First-principles data

- RbNaCdTe2 (I-4m2): LDA electron effective mass m* 0.13 m_e
- Cd4HgTe5 (I-4): r2SCAN electron effective mass m* 0.07 m_e
- Al4BAs5 (R3m): MGGAC electron effective mass m* 0.16 m_e
- InZnF3 (Pm-3m): vdW-DF-cx electron effective mass m* 0.46 m_e
- La2YF3At6 (Cm): HSE06+D3(BJ) (remark: doubtful) electron effective mass m* 0.48 m_e
- K4Pt2SeS3 (C2): PBEsol electron effective mass m* 0.61 m_e
- CsNaPbF6 (P312): r2SCAN electron effective mass m* 1.26 m_e
- Fr3OBr (P63/mmc): r2SCAN electron effective mass m* 0.29 m_e
- SrGa2S4 (I422): PBEsol electron effective mass m* 0.41 m_e
- Na2Ni2PdSe4 (C2/m): r2SCAN electron effective mass m* 0.48 m_e
- BaMgSe2 (R3m): MS2 electron effective mass m* 0.70 m_e
- CaCu2GeS4 (I222): PBEsol+D3(BJ) electron effective mass m* 0.21 m_e
- AgAlSTe (Cc): r2SCAN+D3(BJ)+SOC electron effective mass m* 0.18 m_e
- MgBi2 (I4122): HLE17 electron effective mass m* 0.09 m_e
- Tl2HfBr2I4 (C2/m): TASK electron effective mass m* 1.28 m_e
- HfPt2Se6 (R-3): HSE06+D3(BJ) electron effective mass m* 0.52 m_e
- HgCd3S2Se2 (R3m): OFR2 (remark: doubtful: the gap is so narrow that the bands may be inverted) electron effective mass m* 0.04 m_e
- In4AlP4As (Imm2): PBEsol electron effective mass m* 0.07 m_e
- Rb4ZnP2 (R-3m): BEEF-vdW electron effective mass m* 0.26 m_e
- Na2InGaH4 (Amm2): TASK electron effective mass m* 0.38 m_e
- CaSnTe2 (P4/mmm): r2SCAN electron effective mass m* 0.11 m_e
- RbZnAuS2 (Cmme): vdW-DF-C09 electron effective mass m* 0.37 m_e
- Cs2HgGeSe4 (I-42m): SCAN+rVV10 (remark: doubtful) electron effective mass m* 0.50 m_e
- Al5P2AsBi2 (C2): optPBE-vdW electron effective mass m* 0.08 m_e